| formula | symmetry | system | method | remark | result |
|---|---|---|---|---|---|
| In-Ga-O in the amorphous phase (In:Ga at. ratio 1:5) | - | In atom (neighbours O at 2.07, 2.15, 2.17 and 2.28 Å; H at 1.80 Å; nearest metal Ga at 2.95 Å; 1.8 Å from the defect) at an O vacancy holding one H (charge 0; as H on metal; the missing O was bonded to 1 In and 2 Ga; nearest metals Ga at 1.7 Å, In at 1.9 Å, Ga at 2.3 Å, Ga at 3.3 Å and In at 3.4 Å) | LAK on r²SCAN geometries | a learned potential made the glass; this form is never the stable one in HSE06 | N_s↑ − N_s↓ in the atom's PAW sphere -0.015 electrons; p-electron spin moment of the atom within its PAW sphere 0.024 electrons; d component of the site-projected spin magnetisation (PAW sphere) 0.019 electrons |
| HfZrO4 | Pc | W on Hf's site next to interstitial H, net spin 2 μB at charge +1 and 1 μB at charge 0, in a metastable form at charge 0 | HSE06 | the host also self-traps holes; such values missed their lab check | emission FWHM at 0 K for hole capture in charge state 0 0.52 eV |
| a-HfO2-coated a-Al2O3 | - | O atom (bonded to 4 Hf at 2.11 to 2.53 Å; 4.5 Å from the defect's centre; 3.4 Å into the amorphous HfO2 from the other interface) at an O vacancy (charge +2; 4.1 Å into the amorphous HfO2 from the interface) in a stack | r²SCAN ΔSCF on HSE06 geometries | atoms' shifts narrowly missed their lab check; one small model of the interface | O 1s core-electron binding energy shift (ΔCEBE), zeroed at the interior average of the amorphous HfO2 film without the defect 0.01 eV |
| W(110) (clean surface) | - | Cl atom (bonded to Si, and to W of the surface; one of 2 alike) of intact adsorbed Si(nPr)Cl3, θ = 0.88 nm⁻² | r²SCAN ΔSCF on r²SCAN+rVV10 geometries | its lab check passed, but had no case like this; at best metastable, as a reacted form is lower | Cl 2p3/2 binding energy (referenced to the Fermi level, calibrated to one measured line) 200.51 eV |
| hydrogen-terminated germanium (111) with one Ge-H bond per top-layer atom | - | etch step (*Ge)GeF3 + H2O(g) → *GeH + GeF3(OH)(g) (H2O breaking the last Ge-Ge back bond; once the site has reacted with 2 HF), periodic slab with a lateral area of 1.25 nm² | HSE06-D3(BJ)//r²SCAN+rVV10 | not checked against measurements | reactant adsorption energy (negative if bound) -0.29 eV |
| Ge(001) 2×1 surface without co-adsorbates | - | reaction F* + H* → HF(g) (recombinative desorption) at neighbouring atoms of two dimers in one row (Ge-F and Sn-H), 2.56 nm² slab cell | transition-state theory on RPBE//r²SCAN+rVV10 | r2SCAN+rVV10 missed its lab check on barriers | log10[k(300 °C)/s⁻¹] 2.7; log10[k(400 °C)/s⁻¹] 4.2; log10[k(500 °C)/s⁻¹] 5.3 |
| hafnon (HfSiO4) | - | complex of fluorine incorporated on the oxygen sublattice and yttrium incorporated on the hafnium sublattice (FO–YHf), charge -1, spin 1/2, about Cs symmetry, nucleus: O with 1 Si at 1.63 Å and 2 Hf at 2.10 to 2.16 Å, 1.63 Å from the atom with the most spin | HSE06 | this charge is never the stable one | smallest-magnitude principal value of the ¹⁷O hyperfine tensor -85.8 MHz; ¹⁷O principal hyperfine coupling constant (middle by magnitude) -87.0 MHz; largest-magnitude principal value of the ¹⁷O hyperfine tensor -117 MHz; core-polarisation term of the isotropic ¹⁷O HFCC 6.06 MHz |
| amorphous indium gallium zinc oxide with an atomic ratio of In:Ga:Zn = 4:2:3 | - | O atom (bonded to 1 In, 1 Ga and 2 Zn; 3.23 Å from the defect) at an O vacancy (charge 0; the missing O was bonded to 2 In and 2 Zn; nearest metals Zn at 1.8 Å, In at 1.9 Å, Zn at 2.1 Å, In at 2.4 Å and Ga at 3.4 Å) | r2SCAN | not checked against measurements; a learned potential made the glass; with the core hole its sign may differ | initial-state chemical shift of the O 1s binding energy from its mean in the defect-free film 0.11 eV; initial-state ΔBE(O 1s) vs. the same atom without the defect 0.01 eV |
| CH3CHCHC on a tetragonal MoSi2(110) surface terminated by both Mo and Si atoms | - | - | RPBE//rev-vdW-DF2 | the same calculation in rev-vdW-DF2 missed its lab check | E_f (vs. CH4(g), H2(g)) 4.17 eV |
| diffusion of the substitutional Cu–Ni-vacancy pair along the Σ3 (112)[1-10] STGB of CsCl-type NiAl | - | - | PBEsol | not checked against measurements; may depend on the cell's width | defect segregation energy, E_seg, from the NiAl bulk to the boundary (negative for attraction) -0.16 eV |
| the aqueous cleavage of the Si-N bond of Si(OH)3-NHSiH3 (a cluster model of silicon nitride) by H3PO4 | - | no further explicit waters, etchant at 1 mol/L, associative path | PBE0-D3(BJ)/SMD//B3LYP-D4 | this method missed its lab check; the change with temperature is unreliable; ωB97M-V's Si-N barriers are far below those from measured etch rates | log10 of the pseudo-first-order Eyring rate constant per bond in s⁻¹ at 80 °C and 1 mol/L etchant 7.5; log10 of the pseudo-first-order Eyring rate constant per bond in s⁻¹ at 160 °C and 1 mol/L etchant 6.8 |
| gaseous AsH(NEt2)2 | - | name: bis(diethylamino)arsine | binary-encounter-Bethe (BEB) theory on G0W0 levels//ωB97X-D3(BJ) | not checked against measurements | energy of the electron-impact ionisation cross-section maximum 71 eV |
| SiH2I2 adsorbed on a free monolayer of WS2 | - | coverage 0.72 per nm², intact | r²SCAN+rVV10 | - | Q_Bader(adsorbate), net 0.03 e; vacuum-level change caused by the adsorbate -0.08 eV |
| oxygen interstitial (O_i) in the vicinity of the Al2O3–4H-SiC(0001) interface | - | d = 0.4 Å into a-Al2O3, interface 2 (4H-SiC C face, (000-1)), 1Al+1C bonded at charge +1, 1Al+1C bonded at charge 0 | HSE06 | one site in one model; this method missed its lab check | ε_vert(+1 → 0) − E_VBM of 4H-SiC 0.57 eV; lattice relaxation energy following the vertical +1 → 0 transition 0.48 eV; mass-weighted distortion ΔQ (+1/0) 1.0 amu^½ Å |
| ZB InP | - | complex of magnesium incorporated on the indium sublattice and a phosphorus antisite on the indium site (MgIn–PIn), charge -1, C1 symmetry, local vibrational mode: the 2nd highest of 14 found about its light atoms | HSE06 at r²SCAN's lattice | further local modes may be missing | vibrational wavenumber in the harmonic approximation using a cell with 64 sites and a single k point 408 cm^-1 |
| MoO2F2 on Al/Mo(110) at an Al precoverage of 14.3 atoms/nm² | - | simulation cell of 1.12 nm² in the surface plane | rev-vdW-DF2 | an adsorbed state may be short-lived; it may split as it lands | adsorbate-induced work function change 0.19 eV; ω_max of the adsorbate (harmonic) 645 cm^-1 |